| crystal | case | method | remark | overall barrier (largest rise from any state to a later one, desorption included) [eV] |
|---|---|---|---|---|
| hydroxylated α-cristobalite SiO₂(101) with 4.9 single silanols per nm² | reaction O-AlMeCl* + H2O + H2O → O-AlCl(OH)* + CH4 + H2O (co-reactant's ligand exchange; following O-H* + AlMe2Cl → O-AlMeCl* + CH4; the grafted Al is bonded to one O and one OH of the surface), 1.63 nm² cell | rev-vdW-DF2//r2SCAN+rVV10 | r2SCAN+rVV10 missed its lab check on barriers; the path ends above the lowest product, and the step's own rise may be far lower | 1.61 |
| hydroxylated monoclinic HfO2(001), with 7.6 bridging OH per nm² | reaction O-H* + O-Ti(OiPr)3* → (O)2Ti(OiPr)2* + iPrOH (later ligand exchange; following O-H* + Ti(OiPr)4 → O-Ti(OiPr)3* + iPrOH; the grafted Ti is bonded to two O and one OH of the surface), 1.06 nm² cell | r2SCAN+rVV10 | this method missed its lab check on barriers; the path ends above the lowest product, and the step's own rise may be far lower | 1.72 |